First-principles data

formula & symmetry & case & theory & volume per atom [Å³/atom] \\
\hline
trigonal Cr$_{3}$CuO$_{8}$Y & P3m1 & - & PBE+U & 11.9 \\
monoclinic B$_{2}$CoNi & P2$_{1}$/m & - & MACE-MPA-0 (machine-learned potential) & 7.9 \\
Cu2ScGaO4 & P312 & - & PBE & 12.2 \\
tetragonal Al$_{4}$Cu$_{3}$Ti$_{7}$ & P4mm & (001) biaxial strain, ε = -2% & MACE-MPA-0 (machine-learned potential) & 15.2 \\